PBEsol run on AuCuSeS₃ (P2₁/m), (001) face, d_slab = 7.6 Å finished: E_vac − E_VBM = 5.0 eV
PBEsol run on indium gallium phosphide In₄GaP₅ (I4̄), (100) face, d_slab = 13.7 Å finished: E_vac − E_VBM = 4.7 eV
HSE06 run on hafnium titanium telluride HfTiTe₄ (Imma), (110) face, d_slab = 5.5 Å finished: E_vac − E_VBM = 5.4 eV
PBEsol run on CaHOF (Pmn2₁), (010) face, d_slab = 11.1 Å finished: E_vac − E_VBM = 6.6 eV